Computed values

[PET-OMat-S (machine-learned potential)] CuMo3 (space group P2/m): E_form = 0.21 eV per atom
[PBEsol+D3(BJ)] MgI2 (space group R-3m): E_form = -1.47 eV per atom; vs expt.: MgI2 (P-3m1): formation enthalpy = -86 kcal/mol (298 K)
[MACE-MPA-0 (machine-learned potential)] TaMo5Ir2 (space group P-4m2): E_form = -0.17 eV per atom
[PBEsol+D3(BJ)] Ga2Zn2MgBa (space group P-3m1): E_form = -0.33 eV per atom
[PBEsol] Ge2SiN4 (space group R3m) (remark: doubtful: two programs disagree under PBEsol): E_form = -0.41 eV per atom
[LDA] P2Se3 (space group P-3m1): E_form = 0.00 eV per atom
[PET-OMAD-S+D3(BJ) (machine-learned potential)] CsSbTe2 (space group R-3m): E_form = -0.51 eV per atom
[TM] AuCo3FeTi (space group R3m) (remark: doubtful: it includes the strain energy of another functional's geometry): E_form = -0.16 eV per atom
[HSE06] SnCuPdZr (space group F-43m): E_form = -0.62 eV per atom
[r2SCAN] W3CrSb8 (space group P422) (remark: not the ground state): E_form = 0.30 eV per atom
[PET-OMAD-S (machine-learned potential)] Zn2Cu2SrBa (space group P-3m1): E_form = -0.09 eV per atom
[TM] ZnCdMg2O4 (space group P-4m2): E_form = -1.94 eV per atom